DFT results

BLYP run on FeRhPd (P4/nmm), (110) surface, 5.7 Å film finished: workfunction = 4.29 eV
r²SCAN run on SrZrPt2, (110)-oriented film, about 10 Å thick (on the ordered crystal's own axes), with Ca for the outermost Sr finished: workfunction = 3.30 eV
BEEF-vdW run on Zr5S2 (C2/c), (001) surface, 9.6 Å film finished: workfunction = 3.69 eV
HSE run on Zr2O(001) (P4_2/mnm, No. 136), 4.9 Å film finished: workfunction = 3.34 eV
DFT-LDA run on SrNiCuSi(11-20) (R3m, No. 160), 6.1 Å film finished: workfunction = 2.98 eV
GGA-PBEsol run on Mo2CoNi2Si4 (P-3m1), (10-10) surface, 13.0 Å film finished: workfunction = 4.78 eV
HSE run on Cu8Al3 (C2/m), (100) surface, 11.9 Å film finished: workfunction = 4.31 eV
optPBE-vdW run on Sn5HgSe6(010) (C2/m, No. 12), 6.3 Å film finished: workfunction = 4.50 eV
BEEF-vdW run on NiFe(001) (I4_1/amd, No. 141), 12.4 Å film finished: workfunction = 4.76 eV
GGA-PBEsol run on Ti2Pt3(010) (Cmcm, No. 63), 7.1 Å film finished: workfunction = 4.59 eV
r²SCAN run on ZrPtZnIn, (110) film, about 9 Å thick, with Cd for the outermost In finished: workfunction = 4.35 eV
r2SCAN+SOC run on WAl (P4/nmm), (101) surface, 11.3 Å film finished: workfunction = 3.95 eV
GGA-PBEsol run on ScPd2Pb(110) (Fm-3m, No. 225), 9.3 Å film finished: workfunction = 4.04 eV
HSE run on ZrAuIn, (10-10)-oriented film, about 12 Å thick (on the ordered crystal's own axes) finished: workfunction = 4.06 eV
HSE run on ScHfIr2 (P4/mmm), (110) surface, 11.0 Å film finished: workfunction = 4.34 eV
r²SCAN run on LaAsS(010) (Pnma, No. 62), 9.8 Å film (remark: doubtful) finished: workfunction = 4.16 eV
HSE run on Pd3CuGa2 (Ibam), (010) surface, 6.6 Å film finished: workfunction = 4.74 eV
GGA-PBEsol run on Sc5Zn4Al (P4/mmm), (110) surface, 9.3 Å film finished: workfunction = 3.83 eV
r²SCAN run on Ca3RhIn3Ge2, (10-10)-oriented film, about 13 Å thick (on the ordered crystal's own axes) finished: workfunction = 3.12 eV
vdW-DF-C09 run on TiZn3(0001) (P6_3/mmc, No. 194), 10.7 Å film finished: workfunction = 3.76 eV
HSE run on Fe5Co3PdNi(110) (P4mm, No. 99), 5.7 Å film finished: workfunction = 4.76 eV
r²SCAN run on LaFeSi2(001) (Cmcm, No. 63), 8.0 Å film (remark: doubtful) finished: workfunction = 3.55 eV
r²SCAN run on PbRu2O6 (P-31m), (10-11) surface, 13.4 Å film finished: workfunction = 5.77 eV
HSE run on PtNi2(010) (Cmcm, No. 63), 11.0 Å film (remark: doubtful: the cells may be in different spin or electronic states, so their differences needn't come from the stated change) finished: workfunction = 4.92 eV